Calculated properties

In experiments on Si (Fd-3m), the hole mass is 0.5 m_e (single effective mass). In experiments on Si (phase not stated), the hole mass is 0.16 m_e (lowest hole mass). When Si [No. 17] is calculated with r2SCAN meta-GGA, the hole mass (along a) is 0.41 m_e, the hole mass (along b) is 0.48 m_e and the hole mass (along c) is 1.1 m_e.
When Cs₂MgPu₂Se₆ [No. 12] is calculated with r2SCAN+rVV10, the hole mass (at 3° from a) is 1.5 m_e, the hole mass (along b) is 4.4 m_e and the hole mass (at 3° from the normal to the ab plane) is 20 m_e.
When AgScW2O8 [P1] is calculated with r2SCAN meta-GGA, the hole mass (at 13° from [111]) is 1.4 m_e, the hole mass (at 14° from [01−1]) is 4.5 m_e and the hole mass (at 12° from a) is 6.7 m_e.
When LaZrF₇ [No. 4] is calculated with r2SCAN meta-GGA, the hole mass (along b) is 7.8 m_e.
When Ca3Al2TiO8 [P21] is calculated with r2SCAN meta-GGA, the hole mass (along b) is 0.89 m_e and the hole mass (along a) is 1.4 m_e.
We ran r2SCAN meta-GGA on LiCuThS₃ [No. 63] and found that its hole mass (along b) is 0.74 m_e, its hole mass (along a) is 2.9 m_e and its hole mass (along c) is 3.1 m_e.
When CH₅N₅O₆PbS [No. 2] is calculated with r2SCAN+rVV10, the hole mass (along a) is 3.4 m_e and the hole mass (at 20° from the normal to the ab plane) is 18 m_e.
We ran r2SCAN meta-GGA on NaGdTiO₄ [No. 57] and found that its hole mass (along c) is 3.8 m_e and its hole mass (along b) is 4.3 m_e.